DFT results

Within rev-vdW-DF2, an adlayer of CH3C on Sc/Si-terminated ScSi(010) (axes c < a < b) (1.16 nm² cell) (remark: not checked against measurements) is found to have an E_f per adsorbate at 0.9 nm⁻² (average, referenced to CH4(g) and H2(g)) of 1.96 eV, an E_f per adsorbate at 1.7 nm⁻² (average, referenced to CH4(g) and H2(g)) of 1.86 eV, an E_f per adsorbate at 2.6 nm⁻² (average, referenced to CH4(g) and H2(g)) of 1.92 eV, an E_f per adsorbate at 3.4 nm⁻² (average, referenced to CH4(g) and H2(g)) of 1.90 eV, an E_f per adsorbate at 4.3 nm⁻² (average, referenced to CH4(g) and H2(g)) of 1.90 eV and an E_f per adsorbate at 5.2 nm⁻² (average, referenced to CH4(g) and H2(g)) of 1.92 eV.
Within r2SCAN+rVV10//rev-vdW-DF2, Si-terminated C54-TiSi2(111) with an adlayer of C atoms (1.36 nm² cell) (remark: not checked against measurements; the surface itself rearranges) is found to have an E_f per adsorbate at 5.1 nm⁻² (average, referenced to CH4(g) and H2(g)) of 1.84 eV, an E_f per adsorbate at 6.6 nm⁻² (average, referenced to CH4(g) and H2(g)) of 1.95 eV, an E_f per adsorbate at 10.3 nm⁻² (average, referenced to CH4(g) and H2(g)) of 2.15 eV and an E_f per adsorbate at 11.7 nm⁻² (average, referenced to CH4(g) and H2(g)) of 2.25 eV.
Within optB88-vdW//rev-vdW-DF2, an adlayer of Me-amd on Al-terminated RuAl(100) (1.61 nm² cell, Me-amd: N,N'-dimethylacetamidinate) (remark: not checked against measurements) is found to have an adsorbate formation energy, averaged over all adsorbates at 0.6/nm², with respect to CH4(g), NH3(g) and H2(g) of 1.89 eV, an adsorbate formation energy, averaged over all adsorbates at 1.2/nm², with respect to CH4(g), NH3(g) and H2(g) of 1.84 eV, an adsorbate formation energy, averaged over all adsorbates at 1.9/nm², with respect to CH4(g), NH3(g) and H2(g) of 1.84 eV, an adsorbate formation energy, averaged over all adsorbates at 2.5/nm², with respect to CH4(g), NH3(g) and H2(g) of 1.81 eV, an adsorbate formation energy, averaged over all adsorbates at 3.1/nm², with respect to CH4(g), NH3(g) and H2(g) of 1.92 eV and an adsorbate formation energy, averaged over all adsorbates at 3.7/nm², with respect to CH4(g), NH3(g) and H2(g) of 2.18 eV.
Within RPBE//rev-vdW-DF2, an adlayer of ScCp on Al/Sc-terminated Al3Sc(111) (2.03 nm² cell) (remark: not checked against measurements) is found to have an adsorbate formation energy averaged over the layer, 0.5 nm⁻², with chemical potentials set by Sc(s), CH4(g) and H2(g) of 4.67 eV, an adsorbate formation energy averaged over the layer, 1.0 nm⁻², with chemical potentials set by Sc(s), CH4(g) and H2(g) of 4.78 eV, an adsorbate formation energy averaged over the layer, 1.5 nm⁻², with chemical potentials set by Sc(s), CH4(g) and H2(g) of 4.75 eV, an adsorbate formation energy averaged over the layer, 2.0 nm⁻², with chemical potentials set by Sc(s), CH4(g) and H2(g) of 4.81 eV, an adsorbate formation energy averaged over the layer, 2.5 nm⁻², with chemical potentials set by Sc(s), CH4(g) and H2(g) of 4.83 eV and an adsorbate formation energy averaged over the layer, 3.0 nm⁻², with chemical potentials set by Sc(s), CH4(g) and H2(g) of 4.90 eV.